Simulation summary

Task: estimate the harmonic transition-state theory on RPBE//rev-vdW-DF2 result for the reaction MoO2I2* → MoO2I* + I* on Mo(321) precovered with 5.4 Si per nm² (1.11 nm² cell) (remark: may be too fast, as any rise to the separated fragments isn't counted).
Answer: log10 of the reaction probability per collision from the gas (300 °C) 0.0